Computed values

1. cymene adsorbed on Ru(10-15), cymene: p-cymene: rev-vdW-DF2 (remark: this method missed its lab check on binding energies) harmonic Gibbs free energy of adsorption at 10 Pa and 200 °C -1.43 eV, harmonic Gibbs free energy of adsorption at 10 Pa and 300 °C -1.11 eV, harmonic Gibbs free energy of adsorption at 10 Pa and 400 °C -0.80 eV
2. SiF3CH3/Mo(110): optB88-vdW//rev-vdW-DF2 (remark: the same calculation in rev-vdW-DF2 missed its lab check on binding energies) harmonic Gibbs free energy of adsorption at 10 Pa and 200 °C 0.72 eV, harmonic Gibbs free energy of adsorption at 10 Pa and 300 °C 0.94 eV, harmonic Gibbs free energy of adsorption at 10 Pa and 400 °C 1.16 eV
3. AlF/Rh(111): RPBE//rev-vdW-DF2 (remark: the same calculation in rev-vdW-DF2 missed its lab check on binding energies) harmonic Gibbs free energy of adsorption at 10 Pa and 200 °C -1.61 eV, harmonic Gibbs free energy of adsorption at 10 Pa and 300 °C -1.38 eV, harmonic Gibbs free energy of adsorption at 10 Pa and 400 °C -1.15 eV
4. SiF3I adsorbate on a Mo/Si-terminated (110) slab of tetragonal MoSi2: optB88-vdW//rev-vdW-DF2 (remark: the same calculation in rev-vdW-DF2 missed its lab check on binding energies) harmonic Gibbs free energy of adsorption at 10 Pa and 200 °C 0.39 eV, harmonic Gibbs free energy of adsorption at 10 Pa and 300 °C 0.63 eV, harmonic Gibbs free energy of adsorption at 10 Pa and 400 °C 0.87 eV